First-principles data

## BaMgBiF (P4/nmm)
PET-MAD-S 1.6 (machine-learned potential) results
lowest Γ-point phonon frequency excluding acoustic modes (imaginary reported as negative): 54.21 cm⁻¹

## BaRu₂GeAs (I4mm)
HISS results
lowest Γ-point phonon frequency excluding acoustic modes (imaginary reported as negative): 95.06 cm⁻¹